Formula, Symmetry, Theory, Photovoltaic efficiency limit for an absorber thickness of 50 nm [%], Computed energy of the absorption threshold above the fundamental gap [eV]
chalcopyrite lithium indium telluride, I-42d, "an independent-particle absorption spectrum (r2SCAN, shifted to HSE06's gap)", 8.2, 0.07
NaKSe, Pnma, "an independent-particle absorption spectrum (r2SCAN, shifted to HSE06's gap)", 1.4, 0.06
Ag6BaO4, Pnna, "an independent-particle absorption spectrum (r2SCAN, shifted to HSE06's gap)", 5.2, 0.34